DFT results

According to PBEsol + non-self-consistent spin-orbit coupling, a substrate-free layer, 1.13 nm thick, parallel to the (111) plane of cubic platinum (#225) (5 atomic planes, ordered array of 7.5 Cl adatoms per nm² on the upper surface, at 300 K, current flow in the [101̄] direction) (remark: not checked against measurements; the adsorbed atoms are so close that they probably repel and overlap) has a ballistic conductance per width (Fermi level shifted by -0.2 eV) of 19.0 G₀/nm, a ballistic conductance per width (Fermi level shifted by -0.1 eV) of 19.5 G₀/nm, a ballistic conductance per width (Fermi level shifted by +0.1 eV) of 15.4 G₀/nm and a ballistic conductance per width (Fermi level shifted by +0.2 eV) of 13.9 G₀/nm.
According to r2SCAN meta-GGA, a substrate-free layer, 0.48 nm thick, parallel to the (110) plane of orthorhombic zirconium disilicide (#63) (8 atomic layers, symmetric Si termination, as-cut d12 = 0.37 Å to the subsurface Si layer, T = 300 K, I ∥ [11̄0]) (remark: not checked against measurements; partly reconstructed from the ideal cut) has a ballistic conductance per width of 1.76 G₀/nm, a ballistic conductance per cross-sectional area of 0.286 ×10¹⁵ S/m², a ratio to the bulk's ballistic conductance per area of 1.27 and a ratio to the bulk's conductivity (at the same constant relaxation time) of 1.26.
At the r2SCAN meta-GGA level, a substrate-free layer, 0.43 nm thick, parallel to the (100) plane of tetragonal ditungsten nitride (#141) (2 atomic layers thick, [001] transport direction, T = 300 K) (remark: not checked against measurements) shows a ballistic conductance per width of 5.33 G₀/nm, a ballistic conductance per cross-sectional area of 0.961 ×10¹⁵ S/m², a ratio to the bulk's ballistic conductance per area of 1.33 and a ratio to the bulk's conductivity (at the same constant relaxation time) of 1.18.
At the PBEsol on rescaled r2SCAN geometries level, a free-standing 1.03 nm thick (100) film of OsSi (Pm-3m) (7 atomic layers, both faces Si-terminated, 300 K, current along [010]) (remark: not checked against measurements; functionals differ widely on its moments) shows a ballistic conductance per width (Fermi level shifted by -0.2 eV) of 10.9 G₀/nm, a ballistic conductance per width (Fermi level shifted by -0.1 eV) of 11.6 G₀/nm, a ballistic conductance per width (Fermi level shifted by +0.1 eV) of 12.6 G₀/nm and a ballistic conductance per width (Fermi level shifted by +0.2 eV) of 11.0 G₀/nm.
At the RPBE on rescaled r2SCAN geometries level, a substrate-free layer, 0.78 nm thick, parallel to the (110) plane of cubic tantalum nitride (#225) (5 atomic layers thick, [11̄0] transport direction, T = 300 K) (remark: not checked against measurements) shows a ballistic conductance per width (Fermi level shifted by -0.2 eV) of 7.59 G₀/nm, a ballistic conductance per width (Fermi level shifted by -0.1 eV) of 7.55 G₀/nm, a ballistic conductance per width (Fermi level shifted by +0.1 eV) of 6.77 G₀/nm and a ballistic conductance per width (Fermi level shifted by +0.2 eV) of 6.86 G₀/nm.
At the RPBE on rescaled r2SCAN geometries level, a substrate-free layer, 1.04 nm thick, parallel to the (111) plane of cubic purple plague (#225) (9-atomic-layer slab, both surfaces Al-terminated, unrelaxed spacing of 0.87 Å to the subsurface Au layer, T = 300 K, transport along [12̄1]) (remark: not checked against measurements) shows a ballistic conductance per width of 9.38 G₀/nm, a ballistic conductance per cross-sectional area of 0.689 ×10¹⁵ S/m², a ratio to the bulk's ballistic conductance per area of 0.947 and a ratio to the bulk's conductivity (at the same constant relaxation time) of 0.638.
At the PBEsol + non-self-consistent spin-orbit coupling on rescaled r2SCAN geometries level, a substrate-free layer, 2.96 nm thick, parallel to the (101) plane of tetragonal Al₃Hf (#139) (D0_22, 33-layer slab, both surfaces Al-terminated, cleavage plane 0.90 Å above the next Al plane, T = 300 K, transport along [11̄1̄]) (remark: not checked against measurements; partly reconstructed from the ideal cut) shows a ballistic conductance per width of 14.8 G₀/nm, a ballistic conductance per cross-sectional area of 0.389 ×10¹⁵ S/m², a ratio to the bulk's ballistic conductance per area of 0.811 and a ratio to the bulk's conductivity (at the same constant relaxation time) of 0.671.
At the PBEsol + non-self-consistent spin-orbit coupling on rescaled r2SCAN geometries level, a substrate-free layer, 1.32 nm thick, parallel to the (110) plane of tetragonal Os₂Al₃ (#139) (6 atomic layers thick, [11̄0] transport direction, T = 300 K) (remark: not checked against measurements) shows a ballistic conductance per width (Fermi level shifted by -0.2 eV) of 8.62 G₀/nm, a ballistic conductance per width (Fermi level shifted by -0.1 eV) of 9.30 G₀/nm, a ballistic conductance per width (Fermi level shifted by +0.1 eV) of 7.20 G₀/nm and a ballistic conductance per width (Fermi level shifted by +0.2 eV) of 5.63 G₀/nm.